formula; symmetry; case; theory; lattice constant a [Å]; lattice constant c [Å]; density [g/cm³]; mean distance to the nearest neighbour [Å]; mean distance from the Hg site to its 4 nearest neighbours [Å]
trigonal Hg3S2Se; No. 156; under 3 GPa; PBEsol; 4.152; 10.20; 8.121; 2.525; 2.546